* Si(100)-(2×1), with one NH2 and one H on each dimer, and every NH2 on the same side of the row, surface Si atom (bonded to H and 2 Si, and to C of the adsorbate; 1.6 Å below the adsorbate-free surface's top heavy atom) beside reacted hexafluoroacetylacetone (enol) (inserted into a surface Si-Si bond), coverage 0.85 per nm²: r2SCAN ΔSCF on r2SCAN+rVV10 geometries (remark: its lab check passed, but had no case like this; other products may be lower) Si 2p3/2 BE (vs. E_vac of the adsorbate-free surface, one-point calibration to experiment) 104.09 eV, Si 2p3/2 core-level shift with respect to the substrate line 0.85 eV, initial-state contribution to the substrate-referenced silicon 2p3/2 binding-energy shift 0.42 eV, final-state (screening) contribution to the Si 2p3/2 binding energy shift from the substrate line 0.43 eV
* a-Si₃N₄ with 4.3 F/nm² and 4.3 NH/nm², surface Si atom (bonded to 3 N, and to C of the adsorbate; 2.2 Å below the adsorbate-free surface's top heavy atom) beside reacted CO (inserted into a surface Si-N bond), coverage 0.86 per nm²: HSE06 ΔSCF on r2SCAN+rVV10 geometries (remark: its lab check passed, but had no case like this; one small patch, and a learned potential made the glass; the surface is metastable, as it has a lower form; other products may be lower) Si 2p3/2 BE (vs. E_vac of the adsorbate-free surface, one-point calibration to experiment) 106.45 eV, Si 2p3/2 core-level shift with respect to the substrate line -0.64 eV